## Hf2TaWCr8 in P-4m2
MS-B86bl results
average volume per atom: 13.7 Å³/atom